* In₂Ga₂S₃Se₃ (space group C2): PET-OMAD-S (machine-learned potential) E_form -0.48 eV atom⁻¹
* Hf4Mn2Fe3Co3 (space group P-1): r²SCAN (remark: doubtful) E_form -0.29 eV atom⁻¹
* AuRhO₂ (space group P6₃/mmc): r²SCAN (remark: doubtful: two programs disagree under PBEsol) E_form -0.66 eV atom⁻¹
* FeRu₄CoAl₆ (space group Amm2): r²SCAN+rVV10 (remark: not the ground state; doubtful: it includes the strain energy of another functional's geometry) E_form -0.62 eV atom⁻¹
* Sr6LiMgPd6 (space group C2/m): r²SCAN+SOC (remark: doubtful: it includes the strain energy of another functional's geometry) E_form -0.57 eV atom⁻¹
* Sr₅SnSe₆ (space group C2/m): SevenNet-0 (machine-learned potential) E_form -1.79 eV atom⁻¹
* MgZn3Cd2S2Se4 (space group Cm): HSE06 E_form -0.93 eV atom⁻¹
* AlNbO₄ (aluminum orthoniobate) (space group I4₁md): vdW-DF2 (remark: doubtful: it includes the strain energy of another functional's geometry) E_form -3.15 eV atom⁻¹